DFT results

1. gas-phase protolysis Ru(CH3)Cp(CO)2 + CH3OH → Ru(CH3O)Cp(CO)2 + CH4: ωB97X-D3(BJ) newly formed Ru–O bond distance in product 1 2.02 Å, Mayer's bond order for the new ruthenium-oxygen bond in the first-listed product 0.77, net atomic charge of Ru in the first product by Hirshfeld partitioning 0.39 e, r(H–C) for the bond formed in the second product 1.10 Å, Mayer bond order between the newly bonded H and C atoms in the second product 1.00
2. RuO₃···Si(O)(OSiH₃)₃ product complex formed from RuO₄ and Si(OSiH₃)₃ in the gas phase, doublet; second reactant: a molecular model of an E′ centre, which is a threefold Si with an unpaired electron; surface modeled: silica: ωB97X-D3(BJ) Ru–O distance (bond broken in the reaction) 1.84 Å, Mayer bond order of the reaction's scissile Ru–O bond 0.87, separation of the silicon and oxygen atoms between which the reaction forms a bond 1.67 Å, Mayer bond order of the Si–O bond formed in the reaction 1.01
3. gaseous Ru(dmae)⁺, triplet, cation of: (2-dimethylaminoethoxo)ruthenium: ωB97X-D3(BJ) Ru–O distance 1.833 Å, Ru–N distance 2.047 Å, N–Ru–O valence angle 86 degrees
4. the gas-phase reaction Ru(dmpd)2 + Si(OH)4 → Ru(OSi(OH)3)(dmpd) + Hdmpd, second reactant: a molecular model of a silanol, in a model with no Si-H; surface modeled: silica; Hdmpd: 2,4-dimethyl-1,3-pentadiene, dmpd: 2,4-dimethylpentadienyl: ωB97X-D3(BJ) (remark: the new group bends back onto the metal, which a surface may not allow) newly formed Ru–O bond distance in product 1 2.03 Å, Mayer's bond order for the new ruthenium-oxygen bond in the first-listed product 0.53, net atomic charge of Ru in the first product by Hirshfeld partitioning 0.41 e
5. gaseous Ru(OAc)2, name: bis(acetato)ruthenium: ωB97X-D3(BJ) distance between the central Ru atom and a coordinating O atom 2.081 Å, min ∠O-Ru-O 63 degrees, maximum O-Ru-O angle 180 degrees
6. gaseous RuO2I⁺, triplet, cation of: iododioxoruthenium: ωB97X-D3(BJ) (remark: a ground state's spin is unsure) distance between the central Ru atom and a coordinating O atom 1.630 Å, Ru–I distance 2.501 Å, I–Ru–O valence angle 112 degrees, ∠O–Ru–O 132 degrees
7. gaseous RuO2F2⁻, doublet, anion of: difluorodioxoruthenium: ωB97X-D3(BJ) distance between the central Ru atom and a coordinating O atom 1.694 Å, distance between the central Ru atom and a coordinating F atom 1.912 Å, ∠F–Ru–F 85 degrees, smallest ∠(F–Ru–O) 112 degrees, largest fluorine–ruthenium–oxygen bond angle 113 degrees, ∠O–Ru–O 117 degrees
8. gaseous Ru(OH)3, name: trihydroxoruthenium: ωB97X-D3(BJ) distance between the central Ru atom and a coordinating O atom 1.841 Å, ∠O–Ru–O 120 degrees
9. gas-phase silylation Ru(acac)2(CO)2 + Si2H6 → Ru(SiH3)(acac)(CO)2 + SiH3OC(CH3)(CHC(CH3)(O)), acac: acetylacetonate: ωB97X-D3(BJ) reacting Ru-O bond length in reactant 1 2.05 Å, Mayer bond order in reactant 1 of the Ru–O bond involved in the reaction 0.96, Ru partial charge in the first reactant (Hirshfeld scheme) 0.45 e, second-reactant Si-Si bond length for the bond that reacts 2.33 Å, Si-Si Mayer bond order (reacting bond, second reactant) 0.95, Hirshfeld charge q(Si) at the reaction centre of the second reactant 0.2 e
10. gaseous RuO4: PBE0-D3(BJ) r(Ru-O) between the central atom and the ligand 1.666 Å, IAO charge on the central Ru 2.01 e, q_Bader(Ru), central atom 2.47 e
11. gaseous RuOI2, name: diiodooxoruthenium: ωB97X-D3(BJ) (remark: a ground state's spin is unsure) Ru–O distance 1.590 Å, distance between the central Ru atom and a coordinating I atom 2.492 Å, ∠I–Ru–I 112 degrees, I–Ru–O valence angle 124 degrees
12. gaseous RuO2Br, name: bromodioxoruthenium: ωB97X-D3(BJ) distance between the central Ru atom and a coordinating O atom 1.641 Å, Ru–Br distance 2.325 Å, Br–Ru–O valence angle 115 degrees, ∠O–Ru–O 129 degrees
13. gaseous Ru(O)H⁺, triplet, cation of: hydridooxoruthenium: ωB97X-D3(BJ) (remark: a ground state's spin is unsure) Ru–O distance 1.612 Å, Ru–H distance 1.573 Å, H–Ru–O valence angle 106 degrees
14. gaseous Ru(O)H2⁻, doublet, anion of: dihydridooxoruthenium: ωB97X-D3(BJ) Ru–O distance 1.666 Å, distance between the central Ru atom and a coordinating H atom 1.644 Å, ∠H–Ru–H 112 degrees, smallest ∠(H–Ru–O) 117 degrees, largest hydrogen–ruthenium–oxygen bond angle 118 degrees
15. gas-phase reaction RuO4 + Si(OSiH3)3 → RuO3 + Si(O)(OSiH3)3, second reactant: a molecular model of an E′ centre, which is a threefold Si with an unpaired electron; surface modeled: silica: ωB97X-D3(BJ) reacting Ru-O bond length in reactant 1 1.66 Å, Mayer bond order in reactant 1 of the Ru–O bond involved in the reaction 1.58, Ru partial charge in the first reactant (Hirshfeld scheme) 1.07 e
16. gaseous Ru(OH)⁻, quintet, anion of: hydroxoruthenium: ωB97X-D3(BJ) (remark: a ground state's spin is unsure) Ru–O distance 2.020 Å
17. gas-phase reaction Ru(cyclo[CHCHCHCHN])(EtCp) + Si(OH)(OSiH3)3 → Ru(EtCp)(OH) + Si(OSiH3)3(cyclo[NCHCHCHCH]), second reactant: a molecular model of a lone silanol; surface modeled: silica: ωB97X-D3(BJ) newly formed Ru–O bond distance in product 1 1.88 Å, Mayer's bond order for the new ruthenium-oxygen bond in the first-listed product 0.84, net atomic charge of Ru in the first product by Hirshfeld partitioning 0.35 e
18. gaseous Ru(O)H2⁺, quartet, rearranged, cation of: dihydridooxoruthenium: ωB97X-D3(BJ) Ru–O distance 1.780 Å, shortest d(Ru–H) 1.554 Å
19. gas-phase reaction RuCp2 + C6H5OH → Ru(OC6H5)Cp + CpH, second reactant: a molecular model of a phenolic hydroxyl; surface modeled: an oxidised carbon mask, or a resist: ωB97X-D3(BJ) (remark: the new group bends back onto the metal, which a surface may not allow) newly formed Ru–O bond distance in product 1 2.03 Å, Mayer's bond order for the new ruthenium-oxygen bond in the first-listed product 0.56, net atomic charge of Ru in the first product by Hirshfeld partitioning 0.34 e